- In₂Al₂NP₃ [#156], (112̄0) slab, 3.8 Å thick: HSE12s calculated bandgap energy 3.01 eV
- cesium copper sulfide CsCuS [#63], V_Cu⁰ defect, calculated in a cell of 36 atoms: r²SCAN highest spin magnetic moment among all atomic sites 0.097 μ_B
- Sc3CoAu2 [P4/mmm]: r²SCAN a 3.276 Å, unit-cell parameter c 10.14 Å
- MoCo₅ intermetallic [#189], (101̄0) slab, 11.3 Å thick: HSE06 WF 4.56 eV
- MgCo₆SbAs₃ [#187], Sb_Co⁰ defect (4-fold site), calculated in a cell of 33 atoms: r²SCAN (remark: doubtful) net spin magnetic moment per cell 11.86 μ_B
- Heusler ScPd₂Sn [#225]: r2SCAN+SOC density of electronic states g(E) within roughly 0.2 eV on either side of the Fermi level 0.448 states/eV per atom, average band velocity magnitude at E_F 5.226 10⁵ m/s
- lanthanum tin oxide La₁₀Sn₄O₃ [#139], Bi_Sn defect (9-fold site), 1-in-8 replacement: r²SCAN ΔE_sub -0.34 eV
- Ga₂Se₂Te [#109], Bi_Ga defect, 1-in-16 replacement: HSE06 a 7.409 Å, unit-cell parameter c 11.05 Å, mean dopant-site bond length (CN = 4) 2.872 Å, relative change in mean atomic volume 2.748 %
- GeSc2Te4 [I-4m2], (100) surface, 8.7 Å film: HSEsol conduction band minimum below the vacuum level 3.94 eV
- SrMg₂Au₄Al intermetallic [#166], Alᵢ⁰ defect, calculated in a cell of 32 atoms: PBEsol density of electronic states g(E) within roughly 0.4 eV on either side of the Fermi level 0.344 states/eV per atom
- barium gallium germanide BaGa₂Ge₂ [#63], (110) slab, 12.2 Å thick: PBEsol WF 3.14 eV
- TaMo₆ intermetallic [#139]: EAM (force field) bulk modulus B 252 GPa